Relaxed structures from a DFT study of a neutral S atom on Si's site in clean Si(001)-2×1, with its top layer of P

They can include metastable forms and reference structures, such as a clean host or a free molecule. Learned potentials proposed many of the starting structures, and made any amorphous part.

A slab (H32P16SSi207), relaxed in r2SCAN+rVV10 with the first 64 atoms held:
256
Lattice="15.3748 0 0 0 15.3748 0 0 0 32.5" pbc="T T F"
H 1.133 1.922 6
H 2.711 1.922 6
H 4.977 1.922 6
H 6.554 1.922 6
H 8.82 1.922 6
H 10.398 1.922 6
H 12.664 1.922 6
H 14.242 1.922 6
H 1.133 5.766 6
H 2.711 5.766 6
H 4.977 5.766 6
H 6.554 5.766 6
H 8.82 5.766 6
H 10.398 5.766 6
H 12.664 5.766 6
H 14.242 5.766 6
H 1.133 9.609 6
H 2.711 9.609 6
H 4.977 9.609 6
H 6.554 9.609 6
H 8.82 9.609 6
H 10.398 9.609 6
H 12.664 9.609 6
H 14.242 9.609 6
H 1.133 13.453 6
H 2.711 13.453 6
H 4.977 13.453 6
H 6.554 13.453 6
H 8.82 13.453 6
H 10.398 13.453 6
H 12.664 13.453 6
H 14.242 13.453 6
Si 0 1.922 6.968
Si 3.844 1.922 6.968
Si 7.687 1.922 6.968
Si 11.531 1.922 6.968
Si 0 5.766 6.968
Si 3.844 5.766 6.968
Si 7.687 5.766 6.968
Si 11.531 5.766 6.968
Si 0 9.609 6.968
Si 3.844 9.609 6.968
Si 7.687 9.609 6.968
Si 11.531 9.609 6.968
Si 0 13.453 6.968
Si 3.844 13.453 6.968
Si 7.687 13.453 6.968
Si 11.531 13.453 6.968
Si 0 0 8.327
Si 3.844 0 8.327
Si 7.687 0 8.327
Si 11.531 0 8.327
Si 0 3.844 8.327
Si 3.844 3.844 8.327
Si 7.687 3.844 8.327
Si 11.531 3.844 8.327
Si 0 7.687 8.327
Si 3.844 7.687 8.327
Si 7.687 7.687 8.327
Si 11.531 7.687 8.327
Si 0 11.531 8.327
Si 3.844 11.531 8.327
Si 7.687 11.531 8.327
Si 11.531 11.531 8.327
Si 1.923 0.003 9.682
Si 5.764 0.001 9.69
Si 9.608 0 9.679
Si 1.922 3.844 9.681
Si 5.765 3.844 9.69
Si 9.608 3.843 9.679
Si 13.453 3.843 9.688
Si 1.922 7.687 9.681
Si 5.765 7.688 9.69
Si 9.608 7.688 9.679
Si 13.453 7.688 9.688
Si 1.923 11.527 9.682
Si 5.764 11.531 9.69
Si 9.608 11.531 9.679
Si 13.455 11.536 9.684
Si 13.456 15.37 9.684
Si 1.927 1.927 11.041
Si 9.609 1.921 11.033
Si 13.461 1.914 11.039
Si 1.921 5.766 11.038
Si 9.608 5.765 11.032
Si 1.927 9.604 11.041
Si 9.609 9.61 11.032
Si 13.46 9.617 11.04
Si 1.916 13.453 11.032
Si 9.603 13.453 11.033
Si 5.765 1.923 11.053
Si 5.765 5.766 11.053
Si 13.449 5.766 11.052
Si 5.764 9.609 11.053
Si 5.76 13.453 11.052
Si 13.447 13.453 11.053
Si 0.01 1.922 12.401
Si 3.839 1.931 12.415
Si 7.696 1.923 12.402
Si 11.532 1.91 12.382
Si 0.007 5.766 12.402
Si 3.835 5.766 12.407
Si 7.697 5.766 12.403
Si 11.516 5.765 12.402
Si 0.01 9.609 12.401
Si 3.839 9.601 12.415
Si 7.695 9.608 12.402
Si 11.531 9.62 12.382
Si 0.005 13.453 12.401
Si 3.825 13.453 12.4
Si 7.691 13.453 12.401
Si 11.511 13.453 12.403
Si 11.521 3.828 13.738
Si 11.52 7.702 13.739
Si 0.006 0.001 13.76
Si 3.814 0 13.76
Si 7.694 0.001 13.76
Si 11.503 0.001 13.757
Si 0.014 3.844 13.761
Si 7.708 3.844 13.762
Si 3.838 3.86 13.784
Si 0.014 7.688 13.761
Si 3.837 7.672 13.784
Si 7.707 7.687 13.763
Si 0.006 11.531 13.759
Si 3.814 11.532 13.761
Si 7.694 11.53 13.76
Si 11.502 11.529 13.757
Si 13.439 0.001 15.08
Si 9.628 3.829 15.123
Si 13.445 3.843 15.079
Si 5.788 3.85 15.114
Si 5.787 7.681 15.113
Si 9.626 7.702 15.124
Si 13.444 7.687 15.079
Si 5.752 11.535 15.08
Si 13.439 11.531 15.08
Si 5.752 15.371 15.08
Si 1.908 0.001 15.156
Si 9.595 0.002 15.155
Si 1.918 3.847 15.161
Si 1.918 7.686 15.16
Si 1.908 11.531 15.156
Si 9.595 11.529 15.156
Si 5.74 1.915 16.426
Si 13.435 1.923 16.422
Si 9.8 5.764 16.369
Si 13.457 5.765 16.42
Si 5.739 9.615 16.426
Si 13.435 9.608 16.422
Si 5.746 13.453 16.428
Si 13.435 13.453 16.423
Si 1.901 1.923 16.531
Si 9.589 1.93 16.522
Si 1.911 5.767 16.534
Si 5.689 5.766 16.466
Si 1.901 9.609 16.531
Si 9.588 9.602 16.522
Si 1.903 13.453 16.529
Si 9.59 13.453 16.526
Si 3.872 1.923 17.841
Si 7.606 1.94 17.821
Si 11.563 1.927 17.83
Si 15.297 1.923 17.836
Si 11.603 5.766 17.823
Si 15.313 5.765 17.834
Si 3.872 9.61 17.841
Si 7.605 9.592 17.822
Si 11.563 9.606 17.829
Si 15.297 9.609 17.836
Si 3.877 13.454 17.837
Si 7.611 13.453 17.834
Si 11.565 13.454 17.83
Si 15.299 13.453 17.835
Si 3.855 5.767 17.879
S 7.507 5.767 17.926
Si 3.894 0 19.197
Si 7.58 0.015 19.193
Si 11.585 0.003 19.186
Si 15.271 0.001 19.194
Si 3.876 3.838 19.212
Si 15.262 3.845 19.193
Si 11.582 3.853 19.185
Si 3.876 7.695 19.213
Si 11.582 7.68 19.184
Si 15.262 7.686 19.193
Si 3.893 11.533 19.198
Si 7.579 11.517 19.194
Si 11.585 11.529 19.186
Si 15.271 11.531 19.194
Si 7.525 3.796 19.258
Si 7.524 7.736 19.26
Si 1.893 0.001 20.396
Si 9.582 0.005 20.379
Si 1.876 3.84 20.404
Si 9.571 3.871 20.363
Si 1.875 7.692 20.405
Si 9.571 7.66 20.364
Si 1.892 11.531 20.395
Si 9.582 11.526 20.379
Si 5.735 0.006 20.71
Si 13.424 0.002 20.703
Si 5.696 3.849 20.74
Si 13.417 3.846 20.705
Si 5.696 7.686 20.741
Si 13.417 7.686 20.705
Si 5.734 11.527 20.711
Si 13.424 11.531 20.703
Si 9.557 1.937 21.648
Si 9.558 9.595 21.649
Si 1.886 1.918 21.687
Si 1.883 5.766 21.685
Si 9.571 5.765 21.679
Si 1.885 9.614 21.688
Si 1.887 13.453 21.68
Si 9.572 13.453 21.659
Si 5.72 1.918 22.144
Si 13.418 1.924 22.121
Si 13.416 5.766 22.125
Si 5.719 9.615 22.145
Si 13.418 9.609 22.121
Si 5.727 13.454 22.126
Si 13.42 13.453 22.12
Si 5.714 5.767 22.158
Si 0.178 1.92 23.246
Si 7.871 1.926 23.233
Si 11.268 1.933 23.217
Si 0.177 5.767 23.247
Si 7.868 5.767 23.247
Si 11.276 5.766 23.24
Si 0.178 9.613 23.247
Si 7.871 9.607 23.233
Si 11.269 9.599 23.217
Si 0.18 13.454 23.243
Si 3.585 13.453 23.249
Si 7.872 13.454 23.228
Si 11.275 13.453 23.223
Si 3.578 1.917 23.262
Si 3.573 5.766 23.264
Si 3.578 9.615 23.263
P 8.426 0.004 24.498
P 10.723 0.009 24.488
P 0.725 3.843 24.52
P 3.021 3.841 24.533
P 8.424 3.844 24.513
P 10.722 3.843 24.509
P 0.724 7.69 24.521
P 3.021 7.692 24.533
P 8.425 7.689 24.513
P 10.723 7.689 24.509
P 0.725 11.537 24.52
P 3.023 11.536 24.529
P 8.427 11.529 24.498
P 10.724 11.523 24.488
P 0.725 15.372 24.519
P 3.024 15.371 24.529

A slab (H32P16SSi207), relaxed in r2SCAN+rVV10 with the first 64 atoms held:
256
Lattice="15.3748 0 0 0 15.3748 0 0 0 32.5" pbc="T T F"
H 1.133 1.922 6
H 2.711 1.922 6
H 4.977 1.922 6
H 6.554 1.922 6
H 8.82 1.922 6
H 10.398 1.922 6
H 12.664 1.922 6
H 14.242 1.922 6
H 1.133 5.766 6
H 2.711 5.766 6
H 4.977 5.766 6
H 6.554 5.766 6
H 8.82 5.766 6
H 10.398 5.766 6
H 12.664 5.766 6
H 14.242 5.766 6
H 1.133 9.609 6
H 2.711 9.609 6
H 4.977 9.609 6
H 6.554 9.609 6
H 8.82 9.609 6
H 10.398 9.609 6
H 12.664 9.609 6
H 14.242 9.609 6
H 1.133 13.453 6
H 2.711 13.453 6
H 4.977 13.453 6
H 6.554 13.453 6
H 8.82 13.453 6
H 10.398 13.453 6
H 12.664 13.453 6
H 14.242 13.453 6
Si 0 1.922 6.968
Si 3.844 1.922 6.968
Si 7.687 1.922 6.968
Si 11.531 1.922 6.968
Si 0 5.766 6.968
Si 3.844 5.766 6.968
Si 7.687 5.766 6.968
Si 11.531 5.766 6.968
Si 0 9.609 6.968
Si 3.844 9.609 6.968
Si 7.687 9.609 6.968
Si 11.531 9.609 6.968
Si 0 13.453 6.968
Si 3.844 13.453 6.968
Si 7.687 13.453 6.968
Si 11.531 13.453 6.968
Si 0 0 8.327
Si 3.844 0 8.327
Si 7.687 0 8.327
Si 11.531 0 8.327
Si 0 3.844 8.327
Si 3.844 3.844 8.327
Si 7.687 3.844 8.327
Si 11.531 3.844 8.327
Si 0 7.687 8.327
Si 3.844 7.687 8.327
Si 7.687 7.687 8.327
Si 11.531 7.687 8.327
Si 0 11.531 8.327
Si 3.844 11.531 8.327
Si 7.687 11.531 8.327
Si 11.531 11.531 8.327
Si 1.923 0 9.678
Si 5.768 0.001 9.692
Si 9.61 0 9.681
Si 13.454 0 9.69
Si 1.923 3.841 9.677
Si 5.767 3.841 9.687
Si 9.605 3.849 9.688
Si 13.454 3.844 9.69
Si 1.922 7.687 9.679
Si 5.762 7.688 9.681
Si 9.611 7.687 9.677
Si 13.453 7.687 9.691
Si 1.922 11.534 9.676
Si 5.767 11.536 9.685
Si 9.605 11.524 9.689
Si 13.454 11.53 9.69
Si 1.928 1.921 11.032
Si 9.618 1.925 11.036
Si 1.915 5.763 11.028
Si 5.743 5.769 11.039
Si 9.613 5.781 11.044
Si 1.914 9.612 11.028
Si 5.741 9.609 11.036
Si 9.612 9.593 11.045
Si 9.618 13.45 11.036
Si 1.928 13.453 11.033
Si 5.774 1.925 11.056
Si 13.459 1.922 11.053
Si 13.454 5.766 11.053
Si 13.454 9.608 11.054
Si 5.773 13.451 11.056
Si 13.459 13.452 11.052
Si 7.669 5.702 12.344
Si 7.665 9.675 12.34
Si 0.019 1.922 12.4
Si 3.84 1.92 12.4
Si 7.71 1.933 12.403
Si 11.529 1.922 12.404
Si 0.014 5.765 12.402
Si 3.823 5.76 12.394
Si 11.525 5.77 12.406
Si 0.013 9.608 12.402
Si 3.823 9.615 12.393
Si 11.525 9.604 12.407
Si 7.71 13.442 12.401
Si 0.019 13.453 12.401
Si 3.839 13.454 12.401
Si 11.529 13.452 12.404
Si 3.834 7.688 13.734
S 7.67 7.688 13.711
Si 0.029 0 13.76
Si 3.839 0 13.761
Si 7.721 0 13.762
Si 11.527 0 13.763
Si 0.028 3.843 13.759
Si 3.836 3.842 13.759
Si 11.524 3.845 13.763
Si 7.717 3.853 13.775
Si 0.041 7.687 13.759
Si 11.543 7.686 13.765
Si 0.028 11.531 13.758
Si 3.836 11.532 13.759
Si 7.716 11.521 13.775
Si 11.524 11.529 13.763
Si 5.781 0 15.08
Si 13.467 -0.001 15.084
Si 5.777 3.835 15.082
Si 13.466 3.843 15.084
Si 5.728 7.687 15.082
Si 13.477 7.686 15.083
Si 5.777 11.538 15.083
Si 13.467 11.53 15.084
Si 1.935 -0.001 15.156
Si 9.625 -0.001 15.159
Si 1.934 3.842 15.154
Si 9.624 3.844 15.165
Si 1.949 7.688 15.153
Si 1.933 11.532 15.154
Si 9.624 11.529 15.164
Si 9.799 7.683 15.295
Si 5.785 1.917 16.428
Si 13.47 1.921 16.427
Si 5.814 5.763 16.407
Si 13.473 5.765 16.425
Si 5.812 9.611 16.408
Si 13.472 9.608 16.425
Si 5.784 13.457 16.428
Si 13.47 13.452 16.427
Si 1.939 1.921 16.53
Si 9.629 1.919 16.534
Si 1.948 5.766 16.524
Si 1.947 9.609 16.524
Si 1.939 13.453 16.53
Si 9.629 13.453 16.533
Si 9.645 5.746 16.557
Si 9.644 9.623 16.554
Si 3.918 1.921 17.836
Si 7.653 1.921 17.838
Si 11.607 1.92 17.842
Si 15.338 1.922 17.837
Si 3.935 5.775 17.818
Si 7.662 5.76 17.84
Si 11.619 5.755 17.85
Si 15.344 5.764 17.833
Si 3.933 9.599 17.819
Si 7.661 9.612 17.839
Si 11.617 9.617 17.848
Si 15.343 9.609 17.833
Si 3.917 13.454 17.836
Si 7.653 13.452 17.838
Si 11.607 13.452 17.841
Si 15.338 13.452 17.837
Si 3.945 0 19.196
Si 7.631 -0.001 19.198
Si 11.633 -0.001 19.199
Si 15.317 -0.001 19.197
Si 3.955 3.848 19.186
Si 7.636 3.84 19.199
Si 11.648 3.835 19.21
Si 15.321 3.843 19.196
Si 3.953 7.687 19.188
Si 7.635 7.686 19.195
Si 11.634 7.687 19.194
Si 15.32 7.687 19.193
Si 3.954 11.526 19.186
Si 7.635 11.532 19.198
Si 11.646 11.538 19.209
Si 15.322 11.53 19.197
Si 1.944 -0.001 20.392
Si 9.632 -0.001 20.394
Si 1.952 3.845 20.385
Si 9.64 3.841 20.394
Si 1.95 7.686 20.384
Si 9.635 7.686 20.392
Si 1.952 11.527 20.385
Si 9.638 11.532 20.393
Si 5.789 -0.001 20.71
Si 13.477 -0.001 20.715
Si 5.792 3.843 20.71
Si 13.486 3.835 20.722
Si 5.793 7.686 20.709
Si 13.477 7.687 20.71
Si 5.792 11.53 20.709
Si 13.485 11.537 20.722
Si 1.95 1.923 21.674
Si 9.637 1.92 21.68
Si 1.95 5.766 21.672
Si 9.635 5.764 21.676
Si 1.95 9.607 21.672
Si 9.635 9.609 21.676
Si 1.95 13.45 21.674
Si 9.636 13.452 21.68
Si 5.793 1.921 22.128
Si 13.485 1.917 22.141
Si 5.793 5.765 22.129
Si 13.48 5.764 22.131
Si 5.793 9.608 22.128
Si 13.48 9.608 22.132
Si 5.792 13.452 22.128
Si 13.484 13.456 22.139
Si 0.253 1.919 23.248
Si 3.652 1.921 23.24
Si 7.934 1.921 23.244
Si 11.338 1.919 23.248
Si 0.249 5.765 23.241
Si 3.651 5.765 23.24
Si 7.934 5.764 23.243
Si 11.337 5.764 23.243
Si 0.249 9.607 23.241
Si 3.651 9.607 23.24
Si 7.934 9.609 23.243
Si 11.337 9.608 23.243
Si 0.253 13.454 23.246
Si 3.652 13.452 23.241
Si 7.934 13.453 23.244
Si 11.338 13.453 23.247
P 3.108 -0.001 24.516
P 8.484 -0.001 24.52
P 10.783 -0.001 24.521
P 0.803 3.845 24.517
P 3.101 3.844 24.513
P 8.486 3.843 24.518
P 10.784 3.843 24.518
P 0.802 7.686 24.514
P 3.1 7.686 24.514
P 8.485 7.686 24.516
P 10.784 7.686 24.516
P 0.803 11.529 24.516
P 3.1 11.529 24.513
P 8.485 11.53 24.518
P 10.784 11.529 24.518
P 0.81 15.373 24.519
